InGaZnO4 (indium gallium zinc oxide) in P2/m, Os incorporated on the Ga sublattice (Os_Ga), no cation disorder, net spin moment per supercell 1 μB in charge state +2 and 0 μB in charge state +1
functional: HSE06 + one-dimensional multiphonon theory
remark: the spin is unsure; from an extrapolated curve; such values missed their lab check badly, and real capture can be far faster
direct multiphonon capture cross-section at 300 K (hole capture at charge +1): 3.2e-23 cm²
direct multiphonon capture cross-section at 450 K (hole capture at charge +1): 4e-22 cm²
direct multiphonon capture coefficient at 300 K (hole capture at charge +1): 2.6e-16 cm³/s
activation energy of the capture cross-section near 300 K (hole capture at charge +1): 0.16 eV